Computed values

At the PBEsol+D3(BJ) level, GaAl2N3 in I-4m2 shows a lowest optical-branch frequency at the BZ center (negative for an imaginary mode) of 208.1 cm-1.
According to DFT-PBE, Ga1 Sb1 in P63mc, No. 186 (fixed InSb cell) has a lowest optical-branch frequency at the BZ center (negative for an imaginary mode) of 45.67 cm-1.
According to PBEsol+U, Sr2HfGeO6 in Fm-3m has a lowest optical-branch frequency at the BZ center (negative for an imaginary mode) of -103.2 cm-1.
At the PET-OMAD-S (machine-learned potential) level, Ge2 Si1 Ta1 in P-4m2, No. 115 shows a lowest optical-branch frequency at the BZ center (negative for an imaginary mode) of 42.89 cm-1.
At the DFT (LDA) level, Na3 O4 V1 in I-42m, No. 121 shows a lowest optical-branch frequency at the BZ center (negative for an imaginary mode) of 131.4 cm-1.
At the DFT-PBE level, Al1 Cu2 In1 O4 in P2/m, No. 10 shows a lowest optical-branch frequency at the BZ center (negative for an imaginary mode) of 58.15 cm-1.
At the SevenNet-l3i5 (machine-learned potential) level, Ba1 Ca1 O6 Sn2 in P4/mmm, No. 123 shows a lowest optical-branch frequency at the BZ center (negative for an imaginary mode) of -127.4 cm-1.
According to PBE+D3(BJ), In4TeSeS2 in P3m1 has a lowest optical-branch frequency at the BZ center (negative for an imaginary mode) of 19.79 cm-1.
At the PET-OMat-S (machine-learned potential) level, Fe1 Ga1 O6 Sb2 in R3, No. 146 shows a lowest optical-branch frequency at the BZ center (negative for an imaginary mode) of 45.65 cm-1.
According to DFT-PBEsol, Al3 Ga1 N4 in P-43m, No. 215 (ε_biax = +1.6% in the (001) plane) has a lowest optical-branch frequency at the BZ center (negative for an imaginary mode) of 240.9 cm-1, a mean electronic dielectric constant ε_∞ of 4.947, a n_avg (long-wavelength limit, mean over directions) of 2.224 and a birefringence (n_e − n_o) of 0.002.
At the PET-OMAD-S (machine-learned potential) level, Ag3 Au1 In3 Sb1 in Pmm2, No. 25 shows a lowest optical-branch frequency at the BZ center (negative for an imaginary mode) of -32.79 cm-1.
According to DFT-PBE, Ba1 O6 Pb1 Ti2 in P4mm, No. 99 has a lowest optical-branch frequency at the BZ center (negative for an imaginary mode) of 83.99 cm-1, a mean electronic dielectric constant ε_∞ of 5.627, a n_avg (long-wavelength limit, mean over directions) of 2.372 and a birefringence (n_e − n_o) of -0.145.
At the MACE-MPA-0 (machine-learned potential) level, Ga1 In1 Sc2 Se6 in R3, No. 146 shows a lowest optical-branch frequency at the BZ center (negative for an imaginary mode) of 42.26 cm-1.
At the DFT (LDA) level, Ga2 Se1 Te1 in R3m, No. 160 (ε_biax = -3.6% in the (0001) plane) shows a lowest optical-branch frequency at the BZ center (negative for an imaginary mode) of 50.25 cm-1.
At the MACE-MPA-0 (machine-learned potential) level, Ge1 O4 Si1 in C2221, No. 20 shows a lowest optical-branch frequency at the BZ center (negative for an imaginary mode) of 48.13 cm-1.
According to PET-MAD-S 1.6 (machine-learned potential), Hg4 Mg1 S5 in I-4, No. 82 has a lowest optical-branch frequency at the BZ center (negative for an imaginary mode) of 23.77 cm-1.